DFT results

Crystal, Symmetry, Case, Functional, Workfunction [eV]
Zr₃Zn₂Si₃(0 0 1) slab, "Pmma, no. 51", -, r2SCAN meta-GGA, 3.96
ordered Sc₂AgGa₀.₅Al₀.₅(1 1 2) slab, "P4/mmm, no. 123", -, r2SCAN meta-GGA, 3.91
ScNi₂(3 3 1) slab, "Fd-3m, no. 227", nonmagnetic calculation, r2SCAN meta-GGA, 3.65
ScZr₂Al(1 1 1) slab, "P4/mmm, no. 123", -, r2SCAN meta-GGA, 3.97
La₂Au(0 1 2) slab, "Pnma, no. 62", -, GGA-PBEsol, 2.82
MoPt2-type VPt₂(0 3 1) slab, -, -, r2SCAN meta-GGA, 4.94
Pb₃Th₂Zr₄N₄(0001) slab, "P6₃/mmc, no. 194", -, r2SCAN meta-GGA, 4.90
ZrAuZn(10-12) slab, "P6₃/mmc, no. 194", -, r2SCAN meta-GGA, 4.13